Calculated properties

Within PET-MAD-S 1.6+D3(BJ) (machine-learned potential), CdZn3S4 (P3m1) (+0.75% biaxial strain in the (10-10) plane) is found to have an energy relative to the unstrained cell of 0.914 meV/atom and a mean in-plane stress, positive in tension of 0.922 GPa.
K4ZnP2 (R-3m, #166) was studied in GGA-PBEsol (remark: doubtful), where its mean electronic relative permittivity equals 4.730 and its long-wavelength refractive index (mean over directions) equals 2.175.
pyrite-type NiS2 (Pa-3) was studied in GGA-PBE, where its density of states within about 0.4 eV of the Fermi level equals 0.730 states/eV per atom.
Zn2AsI (R-3m, #166) was studied in GGA-PBEsol, where its lattice constant a equals 3.888 Å, its lattice constant c equals 19.77 Å, its density equals 6.401 g/cm³ and its mean distance to the nearest neighbour equals 2.684 Å.